Relaxed structures from a DFT study of interstitial O near the interface of amorphous ZrO2 on amorphous SiO2

They can include metastable forms and reference structures, such as a clean host or a free molecule. Learned potentials proposed many of the starting structures, and made any amorphous part.

A periodic cell (O151Si35Zr40), relaxed in HSE06:
226
Lattice="11 0 0 0 11 0 0 0 24.5741" pbc="T T T"
O 7.03 3.687 0.125
Si 7.997 2.377 0.232
Zr 8.043 7.364 0.161
Zr 3.31 10.787 0.242
O 0.752 8.758 0.547
O 1.227 3.276 0.584
Zr 4.327 7.612 0.914
O 7.031 1.256 0.954
O 9.306 2.803 1.121
Zr 10.611 4.639 1.185
O 6.237 8.027 1.247
O 1.63 0.293 1.287
O 9.011 8.724 1.438
Zr 10.806 10.413 1.394
O 8.729 5.845 1.531
Zr 7.253 10.087 1.513
O 3.975 0.9 1.912
O 3.429 9.285 1.923
O 9.006 0.138 2.043
Zr 2.22 2.113 2.132
O 0.651 5.863 2.335
O 3.45 6.703 2.498
O 4.16 3.388 2.561
Zr 5.656 1.971 2.743
O 0.161 1.406 2.968
O 7.381 3.019 3.034
O 0.206 9.12 3.017
O 5.846 10.804 2.969
Zr 9.258 1.885 3.177
Zr 7.908 4.987 3.241
O 9.82 4.126 3.271
Zr 1.665 7.65 3.288
O 7.532 9.126 3.352
O 1.528 3.459 3.478
Zr 9.34 8.288 3.464
Zr 3.735 10.464 3.548
Zr 4.003 5.087 3.725
O 5.983 5.495 3.71
O 2.538 1.005 3.984
Zr 0.386 4.988 4.393
O 8.357 6.654 4.376
O 8.212 0.585 4.451
O 10.938 7.115 4.475
O 2.77 8.76 4.532
O 2.205 5.983 4.639
O 5.338 1.695 4.667
Zr 6.704 10.098 4.915
Zr 1.143 1.975 5.107
O 10.015 2.335 5.263
O 4.707 10.173 5.268
O 3.885 3.893 5.377
O 9.283 9.083 5.385
O 7.659 4.417 5.537
O 4.482 6.308 5.647
O 6.175 8.17 5.56
O 0.305 0.157 5.833
Zr 6.548 6.209 5.771
O 1.282 3.889 5.89
O 10.187 5.3 6.102
Zr 9.229 0.337 6.183
Zr 4.153 8.389 6.236
Zr 9.872 7.309 6.303
Zr 4.456 2.202 6.405
O 2.446 1.65 6.717
Zr 9.092 3.625 6.674
Zr 2.771 5.177 6.66
O 7.33 10.635 6.773
O 8.088 6.769 7.132
O 8.383 1.837 7.233
O 0.481 8.068 7.237
Zr 0.847 10.1 7.416
O 2.802 9.729 7.456
O 4.926 0.552 7.611
O 5.932 2.88 7.641
O 3.208 7.026 7.575
O 3.462 3.708 7.984
O 5.105 8.76 8.007
O 9.833 10.411 7.962
O 0.033 3.05 8.121
O 1.254 5.544 8.077
O 5.848 5.773 8.141
Zr 6.788 0.974 8.305
Zr 1.875 2.292 8.67
O 8.767 4.179 8.665
O 0.972 0.469 8.906
Zr 1.707 7.395 8.917
Zr 7.817 6.074 9.033
Zr 4.039 10.359 9.06
Zr 5.132 4.006 9.283
Zr 10.9 4.616 9.38
O 9.815 6.489 9.354
Zr 4.894 7.357 9.43
O 3.443 1.323 9.62
O 8.549 1.22 9.733
O 0.481 8.945 9.704
O 6.13 10.48 9.704
O 3.218 8.511 9.776
O 6.941 7.615 9.881
Zr 10.169 10.937 9.938
O 3.753 5.793 10.025
O 6.099 2.254 10.086
O 1.534 3.644 10.218
O 6.851 4.716 10.3
Zr 8.015 3.045 10.508
O 1.079 6.255 10.607
O 9.08 9.279 10.688
Zr 10.426 7.692 10.992
O 4.101 3.644 11.071
O 9.861 3.745 11.05
Zr 7.089 9.355 11.075
O 0.18 1.259 11.285
O 5.148 8.326 11.408
O 3.928 10.587 11.396
Zr 2.587 4.946 11.514
Zr 4.263 1.68 11.552
O 10.151 0.516 12.013
O 8.991 6.648 12.036
Si 4.211 9.298 12.323
O 7.419 10.881 12.258
O 8.165 2.392 12.543
O 2.64 1.99 12.609
Zr 10.3 2.563 12.703
O 0.381 7.881 12.683
O 5.659 1.7 12.966
Si 7.162 1.188 13.134
O 7.277 8.188 13.123
O 0.785 4.159 13.186
O 3.417 5.799 13.161
O 2.982 8.672 13.169
Si 8.429 7.064 13.463
O 5.248 9.747 13.529
Si 1.97 1.477 13.981
O 0.393 1.744 14.098
O 2.186 10.898 14.112
Si 0.089 7.642 14.235
O 7.784 5.847 14.315
Si 6.168 8.649 14.267
O 9.487 7.83 14.429
O 9.621 4.04 14.506
Si 4.288 6.021 14.494
O 5.342 7.289 14.503
Si 2.376 9.378 14.514
O 7.595 0.894 14.669
Si 0.24 4.579 14.66
O 5.06 4.613 14.775
O 0.406 6.163 14.796
O 1.004 8.701 15.027
O 2.766 2.241 15.147
Si 8.376 4.756 15.351
O 7.056 9.373 15.417
O 3.401 9.305 15.766
O 7.188 3.819 15.935
O 3.464 6.309 15.882
Si 7.665 10.836 15.881
O 0.667 3.938 16.073
Si 5.565 3.929 16.155
O 4.911 2.489 16.514
O 9.171 10.899 16.499
Si 3.359 2.031 16.617
O 9.127 5.444 16.595
O 6.732 0.286 17.112
O 3.069 0.529 17.098
O 0.248 1.473 17.077
Si 3.335 9.959 17.241
Si 4.192 6.254 17.335
Si 0.857 2.97 17.355
O 5.055 4.873 17.383
O 2.454 2.929 17.624
O 5.307 7.402 17.577
Si 9.969 0.675 17.687
O 4.719 9.867 17.997
Si 8.905 5.734 18.17
O 2.328 9.107 18.173
Si 6.156 10.421 18.333
O 7.593 6.587 18.354
O 9.097 1.821 18.467
O 3.093 6.529 18.487
O 0.109 3.49 18.701
O 10.157 6.558 18.735
Si 6.428 7.581 18.73
O 7.021 9.089 18.661
O 10.367 10.611 18.84
O 8.663 4.356 18.961
Si 2.58 7.895 19.228
Si 9.635 3.122 19.286
O 6.042 0.347 19.624
O 1.205 7.569 19.936
Si 10.663 7.23 20.107
O 5.895 7.2 20.212
Si 9.889 10.218 20.341
O 3.61 8.367 20.399
O 9.887 8.611 20.453
O 8.408 10.76 20.663
Si 7.006 0.511 20.888
O 9.621 2.897 20.899
O 7.175 2.09 21.079
O 10.472 6.175 21.325
Si 4.714 7.553 21.267
O 10.883 10.922 21.407
Si 8.33 2.866 21.885
O 3.973 6.24 21.855
O 6.267 10.906 22.177
O 7.78 4.333 22.258
O 5.382 8.453 22.46
O 0.986 1.892 22.821
O 1.019 7.537 22.831
Si 0.413 0.36 22.862
O 5.186 4.214 22.927
Si 10.664 6.597 22.881
O 2.587 4.119 22.981
Si 3.867 5.149 23.066
Si 6.113 9.7 23.209
O 1.703 10.305 23.16
O 8.543 2.07 23.293
Si 6.667 4.621 23.411
O 9.407 7.456 23.354
Si 1.98 2.812 23.734
O 6.751 6.149 23.836
Si 1.565 8.714 23.76
O 10.781 5.369 23.937
O 7.486 9.337 23.985
O 10.435 0.076 24.084
O 3.153 8.65 24.085
O 3.116 1.8 24.294
O 3.888 5.963 24.452
O 5.252 10.244 24.489

A periodic cell (O151Si35Zr40, charge -1, net moment 1 μB), relaxed in HSE06:
226
Lattice="11 0 0 0 11 0 0 0 24.5741" pbc="T T T"
Si 7.902 2.314 0.243
O 6.918 3.617 0.16
Zr 8.009 7.313 0.179
Zr 3.273 10.787 0.204
O 1.167 3.227 0.537
O 0.654 8.772 0.523
Zr 4.295 7.627 0.853
O 6.975 1.195 1.005
O 9.246 2.745 1.06
O 1.623 0.287 1.246
Zr 10.564 4.6 1.165
O 6.208 8.011 1.26
O 8.693 5.73 1.422
Zr 10.791 10.441 1.417
O 8.936 8.646 1.489
Zr 7.224 10.034 1.566
O 3.989 0.878 1.842
O 3.38 9.262 1.904
O 8.98 0.096 2.085
Zr 2.245 2.124 2.062
O 0.577 5.902 2.289
O 3.45 6.703 2.432
O 4.154 3.355 2.514
Zr 5.645 1.948 2.761
O 0.142 1.415 2.896
O 7.372 2.978 3.032
O 0.208 9.134 2.997
O 5.824 10.794 3.009
Zr 9.229 1.871 3.174
O 9.811 4.092 3.211
Zr 7.877 4.984 3.196
Zr 1.683 7.67 3.232
O 1.517 3.484 3.352
O 7.527 9.165 3.429
Zr 3.746 10.446 3.524
O 5.973 5.486 3.594
Zr 9.347 8.33 3.553
Zr 4.022 5.09 3.662
O 2.557 1.017 3.9
O 8.397 6.639 4.239
Zr 0.371 5.032 4.316
O 8.222 0.593 4.511
O 2.226 5.992 4.549
O 0.016 7.177 4.523
O 2.796 8.752 4.487
O 5.352 1.689 4.713
Zr 1.122 2.024 4.97
Zr 6.718 10.123 5.004
O 10.002 2.344 5.224
O 3.88 3.868 5.304
O 4.707 10.149 5.269
O 0.286 0.176 5.546
O 7.61 4.428 5.48
O 9.3 9.069 5.476
O 4.497 6.282 5.565
O 6.231 8.171 5.567
O 1.293 3.907 5.762
O 10.142 5.289 5.945
Zr 6.617 6.218 5.85
Zr 9.279 0.382 6.232
Zr 4.207 8.309 6.178
Zr 4.435 2.226 6.421
Zr 10.053 7.322 6.39
O 2.353 1.526 6.625
Zr 9.08 3.664 6.599
Zr 2.788 5.192 6.57
O 7.434 10.633 6.877
O 8.224 6.835 7.076
Zr 1.202 10.474 7.154
O 8.388 1.884 7.266
O 0.42 8.509 7.263
O 2.825 9.364 7.319
O 4.882 0.57 7.632
O 3.358 6.902 7.647
O 5.877 2.858 7.733
O 1.058 5.915 7.662
O 3.396 3.731 7.878
O 6.022 5.943 7.917
O 0.224 3.167 7.993
O 5.129 8.815 7.96
O 10.387 10.954 8.024
Zr 6.803 1.018 8.394
O 8.96 4.371 8.476
Zr 1.932 2.269 8.733
Zr 1.716 7.69 8.666
O 2.16 0.212 8.786
Zr 7.833 6.077 8.987
Zr 4.022 10.341 9.007
Zr 0.005 4.801 9.117
O 9.853 6.674 9.24
Zr 4.942 7.356 9.339
Zr 5.003 3.804 9.472
O 6.185 10.47 9.675
O 8.54 1.156 9.794
O 3.735 2.027 9.76
O 3.255 8.499 9.752
O 6.937 7.616 9.899
O 0.471 9.121 9.918
O 4.081 5.658 9.96
O 1.583 3.83 10.136
O 6.906 4.593 10.124
Zr 10.253 10.917 10.07
O 0.633 1.454 10.227
O 1.205 6.425 10.244
O 6.156 2.195 10.274
Zr 8.071 2.956 10.701
O 9.109 9.318 10.838
O 9.98 3.843 10.873
Zr 10.493 7.648 10.937
Zr 7.086 9.386 11.082
O 4.003 10.749 11.33
O 5.103 8.432 11.43
O 4.1 3.813 11.563
Zr 2.722 5.376 11.619
Zr 0.496 2.866 11.731
Zr 4.189 1.834 11.775
O 8.907 6.608 11.843
O 10.513 0.935 11.963
Si 4.191 9.462 12.314
O 7.328 10.884 12.354
O 7.938 2.463 12.571
O 1.417 4.389 12.594
O 0.579 7.192 12.575
O 2.303 1.726 12.695
O 7.312 8.147 13.128
O 2.768 9.173 13.051
Si 7.097 1.226 13.211
O 5.532 1.629 13.182
O 3.533 6.299 13.259
Si 8.401 6.912 13.317
O 5.2 9.704 13.606
Si 0.197 7.061 14.121
Si 1.648 1.474 14.156
O 0.447 2.636 14.201
O 7.698 5.712 14.155
O 9.616 7.434 14.259
Si 6.255 8.688 14.283
O 1.204 10.921 14.315
Si 1.981 9.48 14.444
Si 4.312 6.237 14.649
O 7.593 0.975 14.744
O 0.416 5.552 14.728
O 5.496 7.364 14.777
O 9.379 3.888 14.912
O 4.87 4.714 14.867
O 1.013 8.257 14.864
Si 10.979 4.018 15.055
O 2.686 1.867 15.297
Si 8.192 4.848 15.435
O 7.202 9.429 15.369
O 3.034 9.638 15.655
Si 7.783 10.872 15.881
O 3.485 6.525 16.046
O 7.002 3.981 16.096
Si 5.394 3.963 16.204
O 4.886 2.447 16.435
O 9.325 10.903 16.417
O 0.401 3.794 16.587
O 8.801 5.795 16.605
Si 3.395 1.926 16.738
O 6.962 0.21 17.231
Si 3.393 9.948 17.181
O 0.428 1.251 17.297
O 4.934 9.623 17.432
O 3.3 0.519 17.479
O 4.757 4.731 17.487
Si 4.126 6.22 17.507
Si 10.027 0.538 17.735
Si 0.924 2.76 17.706
O 2.527 2.887 17.712
O 5.406 7.133 17.843
Si 8.944 5.745 18.209
O 2.498 9.103 18.212
Si 6.187 10.219 18.221
O 9.171 1.705 18.486
O 8.949 4.238 18.743
O 3.032 6.532 18.653
O 10.24 6.568 18.695
O 7.045 8.925 18.694
O 7.681 6.398 18.915
O 10.258 10.405 18.859
Si 6.49 7.431 18.982
O 0.285 3.113 19.145
Si 2.575 7.941 19.333
Si 9.68 2.971 19.372
O 5.824 0.06 19.549
O 1.138 7.767 19.972
Si 10.64 7.232 20.113
Si 9.729 10.118 20.367
O 5.894 7.234 20.463
O 3.595 8.397 20.519
O 9.736 8.514 20.527
O 8.238 10.674 20.602
Si 6.791 0.344 20.809
O 9.373 2.804 20.944
O 6.929 1.933 21.016
O 10.502 6.124 21.289
Si 4.635 7.527 21.418
O 10.685 10.887 21.421
Si 8.05 2.729 21.869
O 3.849 6.191 21.861
O 6.093 10.725 22.115
O 7.534 4.207 22.236
O 5.265 8.323 22.699
Si 0.29 0.336 22.848
O 0.881 1.859 22.764
O 0.954 7.515 22.835
O 2.453 4.097 22.933
Si 10.626 6.536 22.864
O 5.031 4.173 23.017
Si 3.721 5.121 23.088
O 1.584 10.287 23.099
O 8.295 1.943 23.271
O 9.334 7.353 23.324
Si 6.061 9.629 23.275
Si 6.527 4.563 23.467
Si 1.879 2.772 23.677
Si 1.471 8.722 23.743
O 10.766 5.303 23.898
O 6.665 6.088 23.887
O 7.469 9.313 23.988
O 10.352 0.093 24.107
O 3.059 8.686 24.07
O 3.051 1.78 24.207
O 3.728 5.972 24.445
O 5.225 10.208 24.546

A periodic cell (O151Si35Zr40, charge -1, net moment 1 μB), relaxed in HSE06:
226
Lattice="11 0 0 0 11 0 0 0 24.5741" pbc="T T T"
O 7.005 3.646 0.082
Si 7.977 2.342 0.205
Zr 8.039 7.339 0.154
Zr 3.319 10.784 0.26
O 1.197 3.267 0.559
O 0.747 8.771 0.562
Zr 4.32 7.597 0.909
O 7.045 1.227 0.969
O 9.287 2.778 1.084
Zr 10.578 4.625 1.18
O 6.23 8.003 1.229
O 1.647 0.3 1.298
Zr 10.823 10.439 1.41
O 8.691 5.788 1.477
O 8.991 8.691 1.454
Zr 7.256 10.077 1.533
O 4.016 0.897 1.899
O 3.459 9.297 1.925
O 9.014 0.109 2.088
Zr 2.267 2.147 2.096
O 0.584 5.915 2.317
O 3.44 6.699 2.484
O 4.166 3.372 2.562
Zr 5.661 1.967 2.815
O 0.156 1.465 2.94
O 7.382 3.011 3.05
O 0.21 9.153 3.016
O 5.873 10.819 3.022
Zr 9.232 1.89 3.177
O 9.808 4.117 3.243
Zr 7.881 5.016 3.242
Zr 1.669 7.679 3.272
O 1.548 3.52 3.398
O 7.511 9.11 3.363
Zr 9.346 8.322 3.49
Zr 3.776 10.472 3.561
Zr 3.985 5.083 3.733
O 5.963 5.468 3.701
O 2.559 1.027 3.946
O 8.424 6.649 4.308
Zr 0.351 5.05 4.351
O 8.196 0.595 4.488
O 10.98 7.199 4.514
O 2.797 8.773 4.498
O 2.189 6.01 4.613
O 5.285 1.713 4.738
Zr 1.106 2.025 4.992
Zr 6.765 10.041 4.982
O 9.978 2.345 5.256
O 4.762 10.115 5.272
O 3.813 3.86 5.371
O 9.196 9.106 5.424
O 7.637 4.425 5.548
O 0.259 0.171 5.565
O 4.449 6.263 5.623
O 6.222 8.113 5.595
O 1.219 3.904 5.812
Zr 6.546 6.158 5.907
O 10.147 5.342 6.018
Zr 9.241 0.42 6.214
Zr 4.184 8.301 6.203
Zr 9.91 7.359 6.337
Zr 4.361 2.208 6.466
O 2.294 1.533 6.687
Zr 9.109 3.675 6.673
Zr 2.718 5.173 6.652
O 7.397 10.637 6.875
O 8.145 6.809 7.14
O 0.383 8.399 7.245
Zr 1.133 10.409 7.168
O 8.337 1.902 7.258
O 2.811 9.401 7.288
O 4.818 0.536 7.634
O 3.279 6.915 7.67
O 5.806 2.828 7.791
O 1.087 5.772 7.875
O 3.326 3.72 7.957
O 5.919 5.88 7.986
O 5.078 8.769 8.006
O 10.291 10.886 7.992
O 0.173 3.168 8.107
Zr 6.748 0.972 8.37
O 8.878 4.311 8.577
Zr 1.618 7.601 8.75
O 2.059 0.173 8.813
Zr 1.854 2.22 8.823
Zr 7.764 6.054 9.041
Zr 3.951 10.307 9.004
Zr 10.918 4.753 9.299
O 9.788 6.595 9.335
Zr 4.843 7.309 9.385
Zr 4.919 3.791 9.511
O 6.102 10.465 9.682
O 8.436 1.137 9.773
O 3.659 1.996 9.775
O 3.158 8.48 9.753
O 6.853 7.581 9.927
O 0.378 9.073 9.874
Zr 10.137 10.845 10.027
O 3.906 5.647 10.077
O 0.473 1.411 10.236
O 6.799 4.59 10.175
O 6.035 2.193 10.363
O 1.486 3.755 10.412
O 1.113 6.37 10.411
Zr 7.978 2.946 10.685
O 9.001 9.277 10.795
O 9.894 3.749 10.964
Zr 10.41 7.66 11.012
Zr 6.994 9.368 11.099
O 3.924 10.704 11.328
O 5.023 8.382 11.413
O 3.991 3.762 11.622
Zr 2.585 5.207 11.692
Zr 4.203 1.767 11.775
Zr 0.308 2.654 11.882
O 8.875 6.617 11.927
O 10.456 0.706 11.956
Si 4.131 9.416 12.305
O 7.312 10.88 12.318
O 2.278 1.701 12.61
O 7.924 2.439 12.555
O 0.468 7.466 12.664
O 1.032 4.343 13.007
O 7.232 8.173 13.116
O 2.767 9.042 13.083
Si 7.095 1.203 13.207
O 5.527 1.601 13.203
O 3.407 6.122 13.288
Si 8.358 6.989 13.385
O 5.176 9.738 13.544
Si 1.666 1.426 14.103
O 0.326 2.35 14.061
O 7.676 5.8 14.234
Si 0.1 7.287 14.218
O 9.507 7.647 14.317
Si 6.173 8.701 14.274
O 1.32 10.877 14.309
O 9.555 4.05 14.523
Si 2.05 9.451 14.489
Si 0.212 4.206 14.559
Si 4.284 6.152 14.631
O 7.625 0.929 14.717
O 5.367 7.379 14.682
O 4.973 4.686 14.819
O 0.377 5.846 14.82
O 0.965 8.397 15.007
O 2.756 1.915 15.165
Si 8.351 4.781 15.309
O 7.106 9.422 15.386
O 3.167 9.572 15.646
O 7.155 3.849 15.921
Si 7.77 10.846 15.88
O 3.494 6.396 16.045
O 0.641 3.803 16.103
Si 5.548 3.925 16.135
O 4.931 2.448 16.398
O 9.307 10.842 16.428
Si 3.412 1.959 16.639
O 8.967 5.597 16.568
O 0.39 1.349 17.113
O 6.954 0.258 17.209
Si 3.398 9.964 17.183
O 3.224 0.545 17.37
Si 0.921 2.888 17.377
O 5.008 4.756 17.435
Si 4.226 6.179 17.475
O 2.53 2.939 17.574
O 4.92 9.719 17.557
Si 10.064 0.583 17.662
O 5.415 7.228 17.76
Si 8.967 5.707 18.166
O 2.501 9.064 18.171
Si 6.21 10.311 18.262
O 9.187 1.732 18.422
O 3.139 6.473 18.638
O 7.725 6.522 18.703
O 10.279 6.479 18.702
O 7.052 9.006 18.722
O 0.218 3.346 18.771
O 8.782 4.26 18.84
O 10.398 10.511 18.831
Si 6.509 7.493 18.903
Si 9.701 3.026 19.26
Si 2.64 7.889 19.28
O 5.921 0.176 19.586
O 1.221 7.662 19.943
Si 10.699 7.203 20.08
Si 9.857 10.153 20.319
O 5.937 7.188 20.384
O 9.85 8.544 20.431
O 3.657 8.392 20.453
O 8.364 10.704 20.576
Si 6.938 0.413 20.812
O 9.572 2.814 20.87
O 7.116 1.996 20.998
O 10.525 6.155 21.31
Si 4.706 7.546 21.361
O 10.813 10.87 21.418
Si 8.26 2.778 21.827
O 3.91 6.243 21.888
O 6.247 10.825 22.135
O 7.714 4.25 22.187
O 5.344 8.412 22.59
O 0.973 1.863 22.793
Si 0.384 0.336 22.852
O 5.152 4.203 22.909
Si 10.663 6.582 22.872
O 1.015 7.529 22.853
O 2.555 4.103 22.969
Si 3.833 5.129 23.078
O 1.68 10.292 23.147
Si 6.114 9.688 23.243
O 8.473 2.005 23.25
O 9.398 7.438 23.332
Si 6.649 4.585 23.373
Si 1.946 2.795 23.719
O 6.773 6.112 23.79
Si 1.552 8.717 23.771
O 10.768 5.352 23.926
O 7.497 9.339 24.001
O 10.424 0.08 24.095
O 3.138 8.655 24.102
O 3.094 1.807 24.305
O 3.874 5.933 24.469
O 5.268 10.274 24.507

A periodic cell (O151Si35Zr40, charge -2), relaxed in HSE06:
226
Lattice="11 0 0 0 11 0 0 0 24.5741" pbc="T T T"
O 6.978 3.591 0.072
Si 7.974 2.299 0.183
Zr 8.023 7.299 0.153
Zr 3.24 10.686 0.303
O 0.665 8.618 0.441
O 1.129 3.221 0.544
O 7.037 1.174 0.932
Zr 4.313 7.538 0.924
O 9.278 2.732 1.055
Zr 10.516 4.627 1.175
O 6.225 7.991 1.246
O 1.513 0.203 1.283
Zr 10.735 10.226 1.276
O 8.647 5.69 1.351
O 9.006 8.648 1.456
Zr 7.293 10.037 1.566
O 3.965 0.775 1.889
O 3.412 9.228 1.967
O 9.065 0.103 2.061
Zr 2.218 2.077 2.066
O 0.5 5.952 2.328
O 4.109 3.212 2.357
O 3.356 6.654 2.437
Zr 5.67 1.915 2.699
O 0.233 1.652 3.022
O 0.245 9.087 2.97
O 5.907 10.794 2.999
O 7.399 2.913 3.064
Zr 9.274 1.894 3.182
O 9.79 4.103 3.195
Zr 7.718 5.001 3.155
O 5.766 5.283 3.205
O 1.751 3.644 3.332
Zr 1.727 7.689 3.322
O 7.587 9.127 3.397
Zr 3.813 4.88 3.516
Zr 9.404 8.281 3.608
Zr 3.807 10.467 3.598
O 2.557 0.998 3.94
O 8.417 6.6 4.064
Zr 0.311 5.087 4.307
O 8.316 0.557 4.524
O 5.239 1.686 4.622
O 2.226 6.013 4.593
O 0.05 7.207 4.641
O 2.842 8.789 4.557
Zr 1.119 2.079 4.979
Zr 6.854 10.024 5.023
O 9.98 2.405 5.282
O 3.848 3.909 5.287
O 4.831 10.114 5.308
O 7.419 4.549 5.464
O 9.251 8.996 5.512
O 0.311 0.225 5.59
O 6.287 8.113 5.635
O 1.23 3.949 5.758
O 4.524 6.304 5.781
O 10.022 5.304 5.874
Zr 6.576 6.231 6.236
Zr 9.332 0.449 6.282
Zr 4.236 8.319 6.251
Zr 4.392 2.236 6.369
Zr 8.926 3.763 6.55
O 2.363 1.556 6.631
Zr 2.74 5.219 6.588
Zr 10.098 7.299 6.557
O 7.502 10.633 6.871
Zr 1.29 10.642 7.229
O 8.405 1.946 7.274
O 8.213 6.858 7.283
O 0.373 8.672 7.323
O 2.812 9.352 7.383
O 5.905 2.932 7.549
O 0.882 6.088 7.551
O 4.843 0.634 7.667
O 3.309 6.804 7.845
O 3.434 3.776 7.876
O 5.122 8.678 8.04
O 10.507 0.111 8.088
O 0.493 3.284 8.145
O 6.005 5.76 8.229
Zr 6.8 1.048 8.325
O 9.053 4.506 8.378
Zr 1.661 7.764 8.656
O 2.373 0.345 8.844
Zr 2.074 2.387 8.958
Zr 4.102 10.269 9.059
Zr 0.015 4.835 9.23
Zr 5.286 3.895 9.32
O 9.911 6.793 9.306
Zr 7.94 6.091 9.358
Zr 4.82 7.26 9.551
O 6.144 10.484 9.605
O 8.47 0.904 9.658
O 3.206 8.501 9.82
O 6.846 7.656 9.945
O 6.342 2.235 9.982
O 0.496 9.167 10.032
Zr 10.24 0.041 10.147
O 3.845 2.496 10.069
O 1.205 6.429 10.193
O 0.753 1.437 10.289
O 7.073 4.53 10.284
O 4.126 5.52 10.34
O 1.492 3.894 10.484
O 9.892 3.851 10.805
Zr 8.178 2.651 10.864
O 9.13 9.353 10.93
Zr 10.547 7.722 11.007
Zr 7.101 9.481 11.019
O 3.989 10.855 11.331
O 5.074 8.533 11.426
O 8.763 6.572 11.595
O 9.757 1.358 11.743
Zr 0.258 2.672 11.845
Zr 2.451 5.358 11.861
Zr 3.877 1.959 12.033
O 7.131 0.016 12.275
Si 4.184 9.574 12.315
O 3.495 3.818 12.412
O 0.789 6.958 12.52
O 2.001 1.485 12.688
O 7.508 2.608 12.68
O 7.26 8.2 12.998
O 2.759 9.256 13.04
O 0.856 4.291 13.107
Si 8.374 6.985 13.095
Si 6.848 1.258 13.274
O 5.264 1.563 13.343
O 3.361 6.388 13.375
O 5.181 9.743 13.63
O 9.709 7.706 13.693
Si 0.212 7.102 14.029
O 7.807 5.872 14.102
Si 1.446 1.333 14.215
O 0.16 2.295 14.167
Si 6.243 8.688 14.22
O 1.103 10.78 14.447
Si 2.014 9.442 14.469
Si 0.08 4.105 14.623
O 7.471 0.933 14.737
O 9.43 3.956 14.684
Si 4.282 6.265 14.662
O 5.495 7.361 14.698
O 4.87 4.757 14.814
O 1.02 8.243 14.813
O 0.151 5.785 14.891
O 2.639 1.796 15.185
Si 8.273 4.869 15.302
O 7.223 9.371 15.318
O 3.085 9.55 15.668
Si 7.751 10.829 15.848
O 7.048 3.975 15.894
Si 5.446 3.958 16.096
O 3.542 6.542 16.099
O 0.604 3.782 16.164
O 4.88 2.451 16.288
O 9.298 10.881 16.355
Si 3.396 1.914 16.607
O 8.773 5.786 16.555
O 0.404 1.299 17.123
O 6.935 0.151 17.202
Si 3.405 9.924 17.191
O 3.338 0.512 17.381
Si 0.924 2.841 17.407
O 4.87 4.696 17.434
Si 4.25 6.19 17.509
O 4.919 9.571 17.544
Si 10.051 0.552 17.627
O 2.532 2.879 17.574
O 5.558 7.084 17.785
Si 8.958 5.722 18.148
O 2.49 9.094 18.226
Si 6.198 10.205 18.256
O 9.183 1.686 18.409
O 10.314 6.452 18.637
O 8.831 4.208 18.662
O 3.194 6.523 18.683
O 0.243 3.263 18.821
O 7.068 8.933 18.752
O 10.346 10.433 18.758
O 7.808 6.466 18.955
Si 6.554 7.418 18.991
Si 9.693 2.993 19.227
Si 2.631 7.909 19.326
O 5.9 0.092 19.566
O 1.199 7.631 19.933
Si 10.679 7.162 20.045
Si 9.839 10.107 20.267
O 5.88 7.16 20.428
O 9.822 8.499 20.389
O 3.612 8.395 20.533
O 8.359 10.678 20.552
Si 6.915 0.352 20.793
O 9.501 2.828 20.83
O 7.071 1.94 20.976
O 10.468 6.104 21.258
O 10.836 10.83 21.323
Si 4.658 7.513 21.415
Si 8.203 2.747 21.803
O 3.86 6.2 21.913
O 6.234 10.75 22.11
O 7.651 4.213 22.17
O 5.319 8.356 22.64
O 1.001 7.449 22.748
Si 0.373 0.257 22.788
O 0.952 1.788 22.769
Si 10.628 6.524 22.829
O 5.118 4.155 22.912
O 2.529 4.03 22.975
Si 3.794 5.069 23.096
O 1.66 10.202 23.096
O 8.449 1.973 23.216
O 9.369 7.39 23.302
Si 6.08 9.657 23.262
Si 6.612 4.551 23.38
Si 1.89 2.732 23.729
Si 1.534 8.616 23.694
O 6.731 6.08 23.787
O 10.756 5.305 23.88
O 7.468 9.325 24.019
O 10.368 10.964 23.983
O 3.097 8.565 24.117
O 3.011 1.734 24.351
O 3.851 5.868 24.486
O 5.187 10.254 24.472
